Simulation summary

Formula; Method; Volume [Å³/atom]
CsCl-type AlPd; r²SCAN; 14